Calculated properties

Formula & Space group & System & measured & Method & Remark & E_f [eV per atom] \\
\hline
AlB2-type TiB2 & P6/mmm & - & formation enthalpy -304.2 kJ/mol (298 K, nitrogen equilibrium measurements) & hybrid DFT (HSE06) & - & -1.16 \\
Rb3BiAs6Se12 & P-3 & - & - & hybrid DFT (HSE06) & - & -0.50 \\
Ca2ScBiSn2O9 & Cmmm & - & - & MACE-MPA-0 (machine-learned potential) & - & -2.25 \\
CrFe2AuN & P4/mmm & - & - & DFT (PBEsol) & - & -0.16 \\
Zr2CoNiSb2 & P-4m2 & - & - & MACE-MPA-0 (machine-learned potential) & - & -0.75 \\
RbHg4Bi3 & P4/mmm & - & - & hybrid DFT (HSE06) & doubtful: it includes the strain energy of another functional's geometry & -0.09 \\
SrLi4Ge3 & P4/mmm & - & - & optB88-vdW & - & -0.41 \\
cubic perovskite PbZrO3 & - & - & - & DFT (r2SCAN) & - & -2.71 \\
CaSn2Bi2 & P63/mmc & - & - & MACE-MPA-0 (machine-learned potential) & - & -0.19 \\
Ta3Mo4 & I4/mmm & - & - & DFT (LDA) & doubtful: it includes the strain energy of another functional's geometry & -0.18 \\
ordered Hf0.5Zr0.5Si2C3 & Cm & - & - & hybrid DFT (HSE06) & doubtful: it includes the strain energy of another functional's geometry & -0.12 \\
BaCo2GaAs & Cmme & magnetic ordering: ferromagnetic & - & N12 & doubtful: it includes the strain energy of another functional's geometry & -0.45 \\
Co8Cu & I4/mmm & - & - & hybrid DFT (HSE06) & doubtful: it relaxed to a cell whose proportions differ from the given one's by over 8% & -0.12 \\
Ta5WMn4 & P4/mmm & - & - & rMS-RPBEl & doubtful: it includes the strain energy of another functional's geometry & -0.21 \\
Rh2CuAl & P2/m & - & - & DFT (LDA) & doubtful: it includes the strain energy of another functional's geometry & -0.38 \\
KYIn2Cl6 & R3 & - & - & DFT (LDA) & doubtful: it includes the strain energy of another functional's geometry & -1.75 \\